Calculated properties

uzonite (As4S5) | r2SCAN+D3(BJ) (remark: without LO-TO splitting) | ω_max(Γ) 382 cm-1
orthorhombic ZnSrO2 (No. 63) | MACE-MPA-0 (machine-learned potential) (remark: without LO-TO splitting) | ω_max(Γ) 573 cm-1
Ca2MgN2 (C2/m), -0.5% biaxial strain in the (001) plane | MACE-MPA-0 (machine-learned potential) (remark: without LO-TO splitting) | ω_max(Γ) 524 cm-1
rhombohedral FeMn3Hf2 (No. 166), -1% [0001] uniaxial strain | SevenNet-l3i5 (machine-learned potential) (remark: without LO-TO splitting) | ω_max(Γ) 269 cm-1
BeZnSn2As4 (I-42m) | DFT (r2SCAN) (remark: without LO-TO splitting) | ω_max(Γ) 482 cm-1
LaNiCuSi (P63mc) | PET-OMat-S (machine-learned potential) (remark: without LO-TO splitting) | ω_max(Γ) 334 cm-1
La2Ag4ZnIn3 (Amm2), +2.25% shear strain between [100] and [010] | DFT (r2SCAN) (remark: without LO-TO splitting) | ω_max(Γ) 218 cm-1
tetragonal Al4ZnIr5 (No. 123) | PET-MAD-S 1.6 (machine-learned potential) (remark: without LO-TO splitting) | ω_max(Γ) 438 cm-1
monoclinic NbYSe4 (No. 15) | DFT (PBEsol) (remark: without LO-TO splitting) | ω_max(Γ) 275 cm-1
stannite HgCu2GeS4 (No. 121) | vdW-DF-C09 (remark: without LO-TO splitting) | ω_max(Γ) 368 cm-1
Y2RuCo3 (R-3m) | DFT (r2SCAN) (remark: without LO-TO splitting) | ω_max(Γ) 260 cm-1
tetragonal ScBaSiF (No. 129), +1.5% (100) biaxial strain | MACE-MPA-0 (machine-learned potential) (remark: without LO-TO splitting) | ω_max(Γ) 287 cm-1
cubic TaGaBa2O6 (No. 225) | DFT (PBEsol) (remark: without LO-TO splitting) | ω_max(Γ) 787 cm-1
tetragonal Ni2Ta3 (No. 139) | BEEF-vdW (remark: without LO-TO splitting) | ω_max(Γ) 213 cm-1
AgF2 (P21/c), -0.5% biaxial strain in the (001) plane | DFT (r2SCAN) (remark: without LO-TO splitting) | ω_max(Γ) 475 cm-1
tetragonal AlGa2In2P5 (No. 119) | PET-OMat-S (machine-learned potential) (remark: without LO-TO splitting) | ω_max(Γ) 425 cm-1